compound & symmetry & system & method & result \\
\hline
Sc$_{3}$Co$_{7}$Ga$_{2}$ & C2/m & substitutional Ni impurity at the Co site (NiCo) (6-fold site), 1 out of 21 & PBEsol & density of states N(E) averaged over approximately E$_{F}$ ± 0.4 eV 1.124 states/eV per atom; degree of spin polarisation around E$_{F}$ -34.90 %; net spin magnetisation per cell 13.22 μ_B; largest atomic spin magnetic moment 1.118 μ_B \\
Mo$_{3}$VTe$_{8}$ & Pmm2 & substitutional Bi impurity at the Te site (Bi$_{\mathrm{Te}}$) (site 2 of 4), 1 out of 16 & LDA & density of states N(E) averaged over approximately E$_{F}$ ± 0.4 eV 0.624 states/eV per atom; net spin magnetisation per cell 0.001 μ_B; largest atomic spin magnetic moment 0.000 μ_B \\
half-Heusler TiNiSb & - & substitutional Pt impurity at the Ni site (PtNi), 1 out of 8 & PBEsol & density of states N(E) averaged over approximately E$_{F}$ ± 0.4 eV 1.258 states/eV per atom \\
Cd3HgZn3S7 & R3m & neutral Cd-on-Zn antisite (site 3 of 3), 42-atom cell, from the pure elements & r2SCAN & E$_{f}$ 0.19 eV \\
ZrIrCoZn & F-43m & (110) surface, 10.8 Å film & MS-PBEl & calculated band-gap energy 0.00 eV \\
Li$_{4}$Sr$_{4}$BiSb$_{3}$ & I4mm & - & HSE06 & isotropic shear modulus μ (Hill approximation) 24.96 GPa; Hill-averaged Young's modulus 60.34 GPa; mixing energy relative to LiSrBi and LiSrSb in the P4/nmm structure 1.297 meV per atom; VRH Poisson's ratio 0.209; polycrystalline longitudinal sound velocity 3.801 km s⁻¹; transverse acoustic velocity v$_{T}$ in polycrystalline form 2.306 km s⁻¹ \\
Mo$_{2}$AsS$_{2}$(010) surface & P2$_{1}$/m & slab thickness = 6.3 Å & r²SCAN+rVV10 & density of states N(E) averaged over approximately E$_{F}$ ± 0.2 eV 0.483 states/eV per atom \\
RbMgAuTe$_{2}$ & C2/m & neutral Rb-on-Au antisite (RbAu), cell size N$_{atoms}$ = 30 & PBEsol & calculated widest band gap in the vicinity of the Fermi level 1.619 eV; calculated energy gap between occupied and unoccupied states 1.619 eV \\
ordered Cd$_{0.25}$Zn$_{0.75}$Se & P-4m2 & substitutional Sb impurity at the Zn site (SbZn) (site 1 of 2), 4.17% Sb-doped & r²SCANh & largest atomic spin magnetic moment 0.014 μ_B \\
Ca$_{3}$Zn$_{8}$In$_{3}$ & C2/m & substitutional Cd impurity at the In site (CdIn) (8-fold site), 1 out of 6 & HSE06 & ΔE$_{sub}$ 0.09 eV \\
Cd6S4SeTe & R3 & neutral Cd vacancy (next to 4 S), 24-atom cell, from the pure elements & r2SCAN & E$_{f}$ 4.31 eV \\
Ti$_{2}$RuAu & P4/mmm & substitutional Zr impurity at the Ti site (ZrTi), 1 out of 16 & HISS & density of states N(E) averaged over approximately E$_{F}$ ± 0.4 eV 0.506 states/eV per atom \\